First-principles data

## orthorhombic Hf2N2Se(100) surface (Immm), 12.4-Å-thick slab
r2SCAN+D3(BJ) results
ionization energy: 4.13 eV

## orthorhombic KPdH(100) surface (Cmcm), 8.2-Å-thick slab
vdW-DF2 results
ionization energy: 3.64 eV

## orthorhombic Rb2PdF3Cl(110) surface (Amm2), 3.5-Å-thick slab
HISS results
ionization energy: 7.08 eV

## orthorhombic Sb2S3, freestanding sheet, 1-layer slab
r2SCAN+rVV10 results
ionization energy: 5.63 eV

## NpSeO5, Sc substituting for Np in a sheet, 1 in 4
PBEsol results
ionization energy: 7.65 eV

## trigonal Cs2KI3(11-20) surface (P-3m1), 10.5-Å-thick slab
rVV10 results
ionization energy: 5.29 eV

## VSe2, freestanding sheet
r2SCAN results
ionization energy: 5.93 eV

## monoclinic K2CdSbH(010) surface (P21/m), 9.6-Å-thick slab
PBEsol results
ionization energy: 3.43 eV

## trigonal Ca2CdI6 (P-31m), freestanding sheet, 2-layer
TASK results
ionization energy: 7.19 eV

## orthorhombic Ga2NP(110) surface (Pmc21), 9.1-Å-thick slab
HISS results
ionization energy: 6.11 eV

## orthorhombic Ag2S(001) surface (P212121), 10.6-Å-thick slab
r2SCAN+D4 results
ionization energy: 5.54 eV

## rhombohedral In4GaAsSb4(11-20) surface (R3m), 6.7-Å-thick slab
HSE06 results
ionization energy: 5.00 eV

## MgHgTe2 (Pmn21), (100) surface, 6.9 Å film
PBEsol results
ionization energy: 5.27 eV

## tetragonal BaIn2Te4(101) surface (P4/nbm), 10.9-Å-thick slab
HSE06 results
ionization energy: 5.68 eV

## orthorhombic Na2UO4(100) surface (Pbam), 11.4-Å-thick slab
PBEsol+U+D3(BJ) results
ionization energy: 5.90 eV

## cubic BaMgGe(110) surface (P213), 15.3-Å-thick slab
r2SCAN results
ionization energy: 2.47 eV